compound; symmetry; system; method; remark; result
hydroxyl-covered monoclinic HfO2(-111) with OH densities of 2.3 nm⁻² (terminal) and 2.3 nm⁻² (bridging); -; "surface Hf atom (bonded to 6 O, and to O of the adsorbate; 1.6 Å below the adsorbate-free surface's top heavy atom) beside the adsorbed product of the step Ru(chd)(CO)3 → Ru(chd)(CO)2* + CO (chd = 1,3-cyclohexadiene), adsorbate coverage of 0.76 per nm²"; r2SCAN ΔSCF on r2SCAN+rVV10 geometries; "its lab check passed, but had no case like this; its calibration, in a metal, may not carry over; the product may have lower forms; less sure for a transition metal in a compound"; BE(Hf 4f7/2) relative to E_vac of the surface prior to adsorption (single-line experimental calibration) 21.64 eV
dipolar dissociation (DD) channel e⁻ + GeH3Br → Br⁻ + [GeH3]⁺ + e⁻ (gas phase); -; -; CCSD(T)//ωB97X-D3(BJ); not checked against measurements; thermodynamic threshold (T = 0 K) 8.18 eV
hydroxylated wurtzite ZnO(0001) (5.6 bridging OH/nm²); -; "surface O atom (bonded to 2 H and Zn; donating an H bond to F, donating an H bond to O; 0.6 Å above the adsorbate-free surface's top heavy atom) beside reacted HF (split into F (on Zn) and H (on O)), adsorbate coverage of 0.92 per nm²"; r2SCAN+rVV10; "the slab has an unscreened polarization field; other products may be lower"; "shortest O–H bond 0.99 angstrom; O-H bond length (max) 1.00 angstrom; O–Zn bond length 2.04 angstrom; r(H···O) as hydrogen-bond donor 1.73 angstrom; r(H···F) as hydrogen-bond donor 1.57 angstrom"
perovskite-structured SrTiO3; -; (001) film clamped to the lattice of SrNbO3, space group Ima2, pseudocubic axes a ≤ b; PBEsol on r2SCAN+rVV10 geometries; not checked against measurements; "average strontium Born charge along a 2.60 e; mean Born effective charge Z*bb of Sr 2.60 e; Born effective charge along c averaged over all Sr ions 2.49 e; average titanium Born charge along a 5.74 e; mean Born effective charge Z*bb of Ti 5.74 e; Born effective charge along c averaged over all Ti ions 6.93 e"
wurtzite AlN; P63mc; Ge on Al's site, net spin 0 μB at charge +1 and 1 μB at charge 0; HISS; "one charge is never the lowest (negative U); from an extrapolated curve; such barriers missed their lab check, and real ones can be far lower"; "classical barrier to electron trapping by the defect in charge state +1, from configuration-coordinate curves 0.12 eV; nonradiative electron capture barrier in the Marcus approximation, charge state +1 before capture 0.13 eV"
non-crystalline Al2O3 with 7.2 surface OH groups per square nanometer; -; reaction SiMe3Cl → SiC3H9* + Cl* (SiMe3Cl = chlorotrimethylsilane), supercell area of 1.11 nm²; HSE06-D3(BJ)//r2SCAN+rVV10; "r2SCAN+rVV10 missed its lab check on barriers; one patch of a glass that a learned potential made; the slab has a lower form"; "ETS − EIS, with the adsorbed state as initial state (IS) 0.82 eV; ETS relative to the separated reactants -0.03 eV"
shorted MIM capacitor with a monoclinic (P21/c) ZrO2(001) dielectric and Ru(0001) electrodes; -; 8 cation planes thick, clamped to the polar phase's lattice, twofold axis a along the polar phase's long axis, hcp Ru strained to fit the film, abrupt single-domain model; RPBE on r2SCAN+rVV10 geometries; "the same calculation in HSE06 missed its lab check; the electrode is strained by up to 5.5%"; "electron injection barrier (average of top and bottom contacts) 0.99 eV; mean VBO of the two electrode interfaces (EF − EV) 2.76 eV"
dried amorphous SiO2 surface exposing strained Si sites (free OH density 1.4 nm⁻²); -; reaction O-H* + AsH3 → O-AsH2* + H2, 1.45 nm² surface unit cell, gas-phase pressure of 10 Pa; transition-state theory on HSE06-D3(BJ)//r2SCAN+rVV10; "r2SCAN+rVV10 missed its lab check on sticking probabilities; one patch of a glass that a learned potential made; the slab has a lower form; with estimated vibrations"; base-10 logarithm of the unimolecular rate constant from the adsorbed state in s⁻¹ at 250 °C -12.8
bare Si(100) in the p(2×2) buckled-dimer reconstruction; -; O atom (bonded to H and C) of intact adsorbed HCOOH, adsorbate coverage of 0.85 per nm²; HSE06 ΔSCF on r2SCAN+rVV10 geometries; "not checked against measurements; at best metastable, as a reacted form is lower"; binding-energy shift ΔEb of the O 1s photoemission peak, taking O attached to both H and C in gas-phase HCOOH as zero -3.69 eV
gaseous WCl3Br⁻; -; quartet, anion of: bromotrichlorotungsten; ωB97X-D3(BJ); -; "Hirshfeld charge of the tungsten atom 0.24 e; Hirshfeld atomic charge of each Cl -0.31 e; Hirshfeld charge of the bromine atom -0.32 e; W Hirshfeld spin population 2.44; Hirshfeld ρs per Cl atom 0.14; Br Hirshfeld spin population 0.14"
M-phase (P21/c) ZrO2 (-111) film with 3 layers of metal ions and vacuum on both sides; -; clean slab with optimized in-plane lattice vectors, areas as cleaved; one-shot HSE06 on r2SCAN+rVV10 orbitals and geometries; not checked against measurements; "surface energy σ (mean of both faces) 0.99 J/m²; excess energy over the monoclinic bulk crystal (space group P21/c) 457.7 meV per cation"
Ru adatom (single) on Ru(0001), top layer Ru_3Pd in composition; -; -; r2SCAN+rVV10; "this method missed its lab check on metal adatoms; the added element's arrangement is assumed"; adsorption energy referenced to the isolated gas-phase atom (negative if bound) -5.467 eV
D1a WNi4; -; after r2SCAN structural relaxation; GGA-PBEsol; -; Fermi velocity averaged over the Fermi surface 2.54 ×10⁵ m/s
decomposition of chemisorbed or physisorbed CNH2 to surface-bound CNH and H on Al/Rh-terminated RhAl(110); -; -; RPBE//rev-vdW-DF2; not checked against measurements; ΔE of reaction with adsorbates at infinite separation -0.14 eV
the antiphase boundary on (3 1 0) with displacement vector 1/2[1 -1 1] in CsCl-type RuAl; -; -; r²SCAN; -; "Vxs/A 0.10 angstrom; shortest aluminum-aluminum distance 2.77 angstrom; closest Al-Ru approach 2.50 angstrom; shortest ruthenium-ruthenium distance 2.59 angstrom"
gaseous HfF4(C2H4)⁺; -; doublet, in loosely held pieces, cation of: (ethylene)tetrafluorohafnium; ωB97X-D3(BJ); -; "Hirshfeld charge of the hafnium atom 1.13 e; lowest F Hirshfeld atomic charge -0.24 e; highest net charge on an individual fluorine atom from Hirshfeld population analysis -0.19 e; Hf Hirshfeld spin population 0.01; lowest Hirshfeld spin population (Nα − Nβ) on one F atom 0.00; highest Hirshfeld spin population among the fluorine atoms 0.08"